Simulation summary

Crystal & Symmetry & Case & Method & Remark & Result & measured \\
\hline
tetragonal yttrium gallium nitride YGaN2 & P-4m2 & +0.75% equibiaxial strain in (110) & PBEsol on HSE06 bands + SOC & - & hole mobility at 300 K (mean over directions) 38.08 cm²/(V s); hole mobility at 300 K (in the strained plane, on average) 43.91 cm²/(V s); hole mobility at 300 K (normal to the strained plane) 26.40 cm²/(V s) & - \\
tetragonal TiSi3C4 & P-4m2 & - & PBEsol on HSE06 bands + SOC & - & hole mobility at 300 K (mean over directions) 278.9 cm²/(V s); hole mobility at 300 K (in the basal plane) 246.8 cm²/(V s); hole mobility at 300 K (along c) 343.1 cm²/(V s); hole mobility at 300 K (in the strained plane, on average) 246.8 cm²/(V s); hole mobility at 300 K (normal to the strained plane) 343.1 cm²/(V s) & - \\
InN (indium nitride) & - & uniaxially strained by +0.5% along [0001] & PBEsol on HSE06 bands + SOC & - & hole mobility at 300 K (mean over directions) 54.07 cm²/(V s); hole mobility at 300 K (along the stress) 42.88 cm²/(V s); hole mobility at 300 K (across the stress, on average) 59.66 cm²/(V s) & unstrained InN (wurtzite, P63mc): hole mobility 30 cm²/(V s) (300 K) \\
tetragonal Al2AsSb & P-4m2 & - & PBEsol on HSE06 bands + SOC & doubtful & hole mobility at 300 K (mean over directions) 490.5 cm²/(V s); hole mobility at 300 K (in the basal plane) 555.4 cm²/(V s); hole mobility at 300 K (along c) 360.7 cm²/(V s); hole mobility at 300 K (in the strained plane, on average) 555.4 cm²/(V s); hole mobility at 300 K (normal to the strained plane) 360.7 cm²/(V s) & - \\
tetragonal calcium zinc nitride Ca2ZnN2 & I4/mmm & - & PBEsol on HSE06 bands + SOC & - & hole mobility at 300 K (mean over directions) 31.36 cm²/(V s); hole mobility at 300 K (in the basal plane) 39.16 cm²/(V s); hole mobility at 300 K (along c) 15.77 cm²/(V s) & - \\
tetragonal gallium aluminum phosphide GaAlP2 & P-4m2 & +1% equibiaxial strain in (001) & PBEsol on HSE06 bands + SOC & - & hole mobility at 300 K (mean over directions) 159.1 cm²/(V s); hole mobility at 300 K (in the strained plane, on average) 150.2 cm²/(V s); hole mobility at 300 K (normal to the strained plane) 176.9 cm²/(V s) & - \\
rhombohedral B2PSb & R3m & uniaxially strained by -1.5% along [0001] & PBEsol on HSE06 bands + SOC & doubtful & hole mobility at 300 K (mean over directions) 2313 cm²/(V s); hole mobility at 300 K (along the stress) 1015 cm²/(V s); hole mobility at 300 K (across the stress, on average) 2962 cm²/(V s) & - \\
rhombohedral TiSiC2 & R3m & - & PBEsol on HSE06 bands + SOC & - & hole mobility at 300 K (mean over directions) 46.46 cm²/(V s); hole mobility at 300 K (in the basal plane) 30.75 cm²/(V s); hole mobility at 300 K (along c) 77.88 cm²/(V s); hole mobility at 300 K (along the stress) 30.75 cm²/(V s); hole mobility at 300 K (across the stress, on average) 54.31 cm²/(V s) & - \\
tetragonal scandium aluminum nitride ScAlN2 & P-4m2 & - & PBEsol on HSE06 bands + SOC & - & hole mobility at 300 K (mean over directions) 50.92 cm²/(V s); hole mobility at 300 K (in the basal plane) 29.38 cm²/(V s); hole mobility at 300 K (in the strained plane, on average) 29.38 cm²/(V s) & - \\
tetragonal PbTiO3 & P4mm & -1% biaxial strain in the (001) plane & PBEsol on HSE06 bands + SOC & - & hole mobility at 300 K (mean over directions) 68.08 cm²/(V s); hole mobility at 300 K (in the strained plane, on average) 85.44 cm²/(V s); hole mobility at 300 K (normal to the strained plane) 33.36 cm²/(V s) & - \\